DFT results

Task: estimate the DFT-r2SCAN result for Cu on Si's site in 4H-SiC (P63mc) (on the hexagonal site of Si, net spin 2 μB at charge -1 and 1 μB at charge -2).
Answer: ΔQ (-1/-2) 0.71 amu^½ Å and maximum ionic displacement between the -1 and -2 charge states 0.05 Å

Q: What does r2SCAN + Boltzmann transport with a constant relaxation time give for NbNiGe (Pnma) (r2SCAN structure, axes b < a < c) (remark: this method missed its lab check on Hall coefficients for a constant mean free path; so anisotropic that a polycrystal's value can lie far from the mean)?
A: The ordinary low-field Hall coefficient RH for B ∥ a at 295 K (negative for electrons) is -2.29 ×10⁻¹⁰ m³/C, the ordinary low-field Hall coefficient RH for B ∥ b at 295 K (negative for electrons) is 0.315 ×10⁻¹⁰ m³/C, the ordinary weak-field Hall coefficient at 295 K with the field along the c axis (negative for electron-like carriers) is -4.01 ×10⁻¹⁰ m³/C and the direction-averaged initial slope dρ_H/dB of the ordinary Hall resistivity at 295 K (negative if electron-like) is -2.00 ×10⁻¹⁰ m³/C.

Q: What does transition-state theory on ωB97M-V//r2SCAN+rVV10 give for the reaction [C2H5O]* + Mo(NtBu)2(NMe2)2 → NMe2* + [C2H5O]Mo(NtBu)2(NMe2) (Mo(NtBu)2(NMe2)2 = bis(tert-butylimido)bis(dimethylamido)molybdenum) at a full inhibitor layer of ethanol (bound by EtOH + OH* → C2H5O* + H2O; 5.4 per nm²), less one molecule per cell, on amorphous Al2O3 with 7.2 OH per nm² (1.11 nm² cell, gas at 10 Pa) (remark: not checked against measurements; from a constrained structure, not a true saddle; in the adsorbed product the ligand only bridges to the surface; one patch of a glass that a learned potential made; the constraint may raise the top; the slab has a lower form; with estimated vibrations)?
A: The lg(k_rev/s⁻¹), T = 250 °C is 6.9.

Task: estimate the DFT (LDA) result for polar orthorhombic (Pca21) Hf0.5Zr0.5O2 with Ba on 3.12% of the cation sites and compensating vacancies on 1.56% of the O sites ((001) film at 0% biaxial strain, one quasi-random Zr16Hf15BaO63 cell, single domain, axis 1 the long one and 3 along the polarization as counted from fluorite) (remark: not checked against measurements).
Answer: piezoelectric stress coefficient e33 -1.65 C/m2, piezoelectric stress coefficient e31 -1.19 C/m2, piezoelectric stress coefficient e32 -1.69 C/m2, piezoelectric stress coefficient e15 -0.17 C/m2 and piezoelectric stress coefficient e24 0.66 C/m2